First-principles data

## a-InGaZnO4, O atom (bonded to 1 In and 2 Ga; 4.00 Å from the defect) at interstitial H (charge +1; as a hydroxyl; nearest metals Zn at 2.5 Å, Zn at 2.5 Å, In at 2.6 Å, Zn at 2.7 Å and Ga at 3.1 Å)
DFT-r2SCAN results
remark: not checked against measurements; a learned potential made the glass; includes a lasting rearrangement of the glass; without the cell's charged background, about 0.2 eV higher per unit of positive charge; with the core hole its sign may differ
initial-state O 1s core-level shift (CLS) from the mean O binding energy in the defect-free film: 0.15 eV
O 1s binding energy shift in the initial-state approximation, relative to the same atom without the defect: 0.05 eV